First-principles data

crystal; symmetry; case; theory; specific surface energy [J m-2]
(10-10) W7V2 surface; P-3m1; slab thickness = 11.4 Å; PET-MAD-S 1.6 (machine-learned potential); 3.74